Simulation summary

| formula | symmetry | system | method | remark | result |
|---|---|---|---|---|---|
| ZnInGaO4 | R3m | Mn(In), ordered cell, q = +1, 3 unpaired spins, no phonon-electron scattering, n_def = 1e20 cm⁻³, isotropic average | PBEsol (partly with r2SCAN force constants) + T-matrix and Boltzmann transport | the same calculation in r2SCAN missed its lab check on dopants that give free carriers; the defect's scattering is probably a little low; leaves out scattering by the defect's spin or reorientation; the change in the bonds probably reaches beyond the atoms calculated; the real, disordered material conducts heat much less well | κph at T = 200 K 33.7 W m-1 K-1; κph at T = 400 K 14.6 W m-1 K-1; κph at T = 600 K 9.43 W m-1 K-1 |
| 3C-SiC | F-43m | Al on Si's site next to Al on Si's site, 3C polytype, charge -1, spin 1/2, about C2v symmetry, nucleus: Si with 4 C at 1.87 to 1.90 Å, 4.78 Å from the atom with the most spin, mean of 2 alike | PBEsol on HSE06 geometries | - | Voronoi spin population of the atom 0.009 electrons |
| OsAl | Pm-3m | vacancy-mediated migration of silver, substitutional on the Os site, paired with V_Os | r2SCAN meta-GGA | this method missed its lab check; an upper bound | extrinsic diffusion activation energy (fixed vacancy concentration) 2.81 eV |
| the reaction HCOOH* → CHOH* + O* on Mo(321) precovered with 2.4 (Cp) per nm² | - | 1.67 nm² cell | harmonic transition-state theory on optB88-vdW//rev-vdW-DF2 | the same calculation in rev-vdW-DF2 missed its lab check on clean surfaces' barriers; the layer has a lower arrangement that the search missed; any barrier to entering the layer is left out | log10(reaction probability per collision from the gas) at 300 °C, site blocking by the layer ignored 0.0 |